DFT results

Within vdW-DF-C09, PbSiP₂ (space group R3m) is found to have a volume of 26.0 Å3/atom.
Within EAM (force field), TiTaAl₆ (space group P4/mmm) (+1% biaxial strain in the (001) plane) (remark: doubtful: it relaxed to a cell whose proportions differ from the given one's by over 8%) is found to have a volume of 16.8 Å3/atom.
MgPbS₂ (space group P4/mmm) was studied in PBEsol, where its volume equals 22.2 Å3/atom.
MgSiPAs (space group R3m) was studied in PBE+D3(BJ), where its volume equals 22.2 Å3/atom.